Computed values

r2SCAN meta-GGA predicts that Be2MgN2 (P-3m1, no. 164) has a theoretical density of 3.09 g cm⁻³, a decomposition energy (negative if stable) of -93 meV per atom and a cohesive energy per atom of 4.99 eV atom⁻¹.